r2SCAN+rVV10 predicts that a free-standing rutile (P42/mnm) TiO2(110) slab with 4 cation layers (2×1 surface cell of 38 Å², each face with 1 units of 3 O exchanged for 2 N) (remark: not checked against measurements) has a layer-averaged bond length for cation layer 1 (layer 1 outermost, both faces averaged) of 1.905 Å and a layer-averaged bond length for cation layer 2 (layer 1 outermost, both faces averaged) of 1.959 Å. r2SCAN+rVV10 predicts that a free-standing fluorite-type CeO2 (Fm-3m) nanosheet with (100) faces and 6 cation layers (3 HF adsorbed on each surface per 29 Å² cell) (remark: not checked against measurements) has a layer-averaged bond length for cation layer 1 (layer 1 outermost, both faces averaged) of 2.322 Å, a layer-averaged bond length for cation layer 2 (layer 1 outermost, both faces averaged) of 2.348 Å and a layer-averaged bond length for cation layer 3 (layer 1 outermost, both faces averaged) of 2.350 Å. r2SCAN+rVV10 predicts that a c-HfO2 (111) slab in vacuum (Fm-3m, 5 cation layers) (2 H2O adsorbed on each surface per 44 Å² cell) (remark: not checked against measurements; the film left that phase as it relaxed, and what it became depends on the search; sensitive to the arrangement of H) has an average bond length in cation layer 1 from the surface with the higher vacuum level of 2.107 Å, an average bond length in cation layer 2 from the surface with the higher vacuum level of 2.109 Å, an average bond length in cation layer 3 from the surface with the higher vacuum level of 2.107 Å, an average bond length in cation layer 4 from the surface with the higher vacuum level of 2.104 Å and an average bond length in cation layer 5 from the surface with the higher vacuum level of 2.105 Å.